DFT results

Crystal, Case, Theory, Remark, log₁₀ of the forward rate constant kf (s⁻¹) at 200 °C, log₁₀ of the forward rate constant kf (s⁻¹) at 300 °C, log₁₀ of the forward rate constant kf (s⁻¹) at 400 °C, "log10(k_rev/s⁻¹) at 300 °C, per site at unit coverages"
the reaction H2O* → OH* + H* on Ru(10-15) precovered with 13.3 O per nm², 1.35 nm² cell, harmonic transition-state theory on optB88-vdW//rev-vdW-DF2, "the same calculation in rev-vdW-DF2 missed its lab check on clean surfaces' barriers; the layer rearranges into a higher form than its reference, and a lower one may exist; the barrier may be too high, as the path starts above the reactants' lowest state; the search may have missed a lower arrangement of the layer", -5.2, -2.0, 0.2, 6.9